1. initially bare Al(111), then modified (added Cl: 10.9 per nm²), recoil ejection of Cl from the surface, kick along the outward normal to the Cl atom, which has 1 Cl-Al bond to the surface and is outermost, 0.83 nm² cell at 0 K: r2SCAN molecular dynamics (remark: not checked against measurements) outward kinetic energy left to the Cl once it has escaped (estimated after a recoil of 6.867 eV) 0.60 eV, outward kinetic energy left to the Cl once it has escaped (estimated after a recoil of 7.287 eV) 1.22 eV